First-principles data

| crystal | symmetry | functional | result |
|---|---|---|---|
| Rh5Sc2P2 | P4/mmm | r2SCAN+rVV10 | formation energy -1.04 eV atom⁻¹ |
| Al6MoO12 | R-3 | r2SCAN | D_calc 4.36 g/cm3; energy above the lowest-energy combination of other phases 156 meV atom⁻¹; cohesive energy E_c 6.13 eV atom⁻¹ |